Computed values

Calculations on O4TiZr(100) [C2/m, #12] (10.1 Å thick film) with revPBE yield a CBM depth below vacuum of 3.5 eV.